Calculations on an O atom (neighbours Ga at 1.83 Å (which has 4 O), Zn at 1.90 Å (3 O), In at 2.08 Å (6 O); 2.93 Å from the defect) at an O vacancy (charge 0; the missing O was bonded to 2 Ga and 2 Zn; nearest metals Ga at 1.5 Å, Ga at 1.6 Å, Zn at 2.5 Å, Zn at 3.3 Å and Zn at 3.6 Å) in amorphous InGaZnO4 of low density (5.24 g/cm³) with DFT-r2SCAN (remark: such values missed their lab check; a learned potential made the glass) yield a ¹⁷O quadrupolar coupling constant C_Q of 4.06 MHz and an EFG tensor asymmetry of 0.55.